- half-Heusler ZrPdSn: r2SCAN density 8.18 g/cm³, energy above competing phases -164 meV/atom, cohesive energy 5.21 eV/atom; vs experiment: density 8.32 g/cm³ (AgAsMg type, powder, X-ray density)